C7H9N (Fdd2), at 1 GPa; HSE06+D3; longest distance from H to its first shell of neighbours: 1.092 Å; change in volume: -7.650 %
C2H6Cl5SeTa (Cmc21), at 2 GPa; HSE06+D3; longest distance from H to its first shell of neighbours: 1.086 Å; change in volume: -13.92 %
C2H8FN4O4P (Cc), at 4.5 GPa; r2SCAN+D3(BJ); longest distance from H to its first shell of neighbours: 1.029 Å; change in volume: -14.66 %
C2H6Zn (P21/c), at 3 GPa; HSE06+D3; longest distance from H to its first shell of neighbours: 1.092 Å; change in volume: -19.75 %
C30H12O4 (P-1), at 4 GPa; HSE06+D3; longest distance from H to its first shell of neighbours: 1.081 Å; change in volume: -15.41 %
C4H5BrN2O (P-1), at 2 GPa; r2SCAN+D3(BJ); longest distance from H to its first shell of neighbours: 1.091 Å; change in volume: -11.35 %
H8 Sn1 Sr2 (C2/m), +2% equibiaxial strain in (001); DFT-HSE06; longest distance from H to its first shell of neighbours: 2.433 Å; strain normal to the (001) plane: -1.020 %
C14H4S12 (P-1); r2SCAN+D3(BJ); longest distance from H to its first shell of neighbours: 1.084 Å
C6H12AgN2O8 (P-1), at 8 GPa; r2SCAN+D3(BJ); longest distance from H to its first shell of neighbours: 1.086 Å; change in volume: -19.58 %
C18H8N4O2 (P21/c), at 1 GPa; r2SCAN+D3(BJ); longest distance from H to its first shell of neighbours: 1.082 Å; change in volume: -5.350 %
C10H22 (P-1), at 1 GPa; HSE06+D3; longest distance from H to its first shell of neighbours: 1.096 Å; change in volume: -7.295 %
C8H18N2O4 (C2/m), at 4.5 GPa; r2SCAN+D3(BJ); longest distance from H to its first shell of neighbours: 1.089 Å; change in volume: -15.70 %
C6H12N2S4 (P-1), at 2 GPa; r2SCAN+D3(BJ); longest distance from H to its first shell of neighbours: 1.090 Å; change in volume: -8.707 %
C22H8S6 (P-1), at 1 GPa; r2SCAN+D3(BJ); longest distance from H to its first shell of neighbours: 1.082 Å; change in volume: -6.069 %
C7H8S (P21), +3.6% biaxial strain in the (010) plane; r2SCAN+D3(BJ); longest distance from H to its first shell of neighbours: 1.348 Å; strain normal to the (010) plane: -4.033 %
C6H6N2OS2 (P21); r2SCAN+D3(BJ); longest distance from H to its first shell of neighbours: 1.084 Å
C10H10Cl4N2Pt (C2/m), at 6 GPa; r2SCAN+D3(BJ); longest distance from H to its first shell of neighbours: 1.079 Å; change in volume: -16.07 %
C6H4BBrO2 (C2/c), -1.5% biaxial strain in the (001) plane; HSE06+D3; longest distance from H to its first shell of neighbours: 1.082 Å
C9H8BrNO2 (P-1), at 4 GPa; HSE06+D3; longest distance from H to its first shell of neighbours: 1.087 Å; change in volume: -17.64 %
C20H20AsF6O4S12 (P-1), at 3 GPa; rVV10; longest distance from H to its first shell of neighbours: 1.098 Å; change in volume: -11.72 %
C12H12Br2Cl2CuN2 (P-1), +3% equibiaxial strain in (001); HSE06+D3; longest distance from H to its first shell of neighbours: 1.093 Å
C2H6Hg (P21/c), at 0.5 GPa; HSE06+D3; longest distance from H to its first shell of neighbours: 1.092 Å; change in volume: -5.391 %
C2H6N10O2 (P-1), at 4 GPa; r2SCAN+D3(BJ); longest distance from H to its first shell of neighbours: 1.056 Å; change in volume: -11.52 %
C10H6As4O4 (Fmmm), +2.4% equibiaxial strain in (001); r2SCAN+D3(BJ); longest distance from H to its first shell of neighbours: 1.076 Å
C2H4N2O2 (P21/c), at 6 GPa; HSE06+D3; longest distance from H to its first shell of neighbours: 1.088 Å; change in volume: -16.93 %
CH3Cl3Sn (Pnma), at 1 GPa; HSE06+D3; longest distance from H to its first shell of neighbours: 1.086 Å; change in volume: -12.30 %
C2H4N4 (P21/c), at 0.5 GPa; r2SCAN+D3(BJ); longest distance from H to its first shell of neighbours: 1.040 Å; change in volume: -2.869 %
CH8N4O4S (P-1), at 1.5 GPa; r2SCAN+D3(BJ); longest distance from H to its first shell of neighbours: 1.049 Å; change in volume: -7.263 %
C20H10N4S2 (P-1), at 1 GPa; r2SCAN+D3(BJ); longest distance from H to its first shell of neighbours: 1.081 Å; change in volume: -6.064 %
C31H16Br2N9 (P-1), at 3 GPa; r2SCAN+D3(BJ); longest distance from H to its first shell of neighbours: 1.087 Å; change in volume: -14.06 %
C30H18 (C2/c), at 2 GPa; HSE06+D3; longest distance from H to its first shell of neighbours: 1.083 Å; change in volume: -11.43 %
C12H12O4 (C2/m), at 3 GPa; r2SCAN+D3(BJ); longest distance from H to its first shell of neighbours: 1.086 Å; change in volume: -12.15 %